First-principles data

Pd3SnO8 in P21/c, temperature: 900, bands: hse06, carriers: electrons, doping: 19; AMSET without the carriers' screening of phonons (r2SCAN's bands fitted to HSE06's, with spin-orbit coupling); rate at which polar phonons scatter electrons in the pure crystal at 900 K 124.5 per ps; Seebeck coefficient with 10¹⁹ electrons per cm³ at 900 K by AMSET -615 μV/K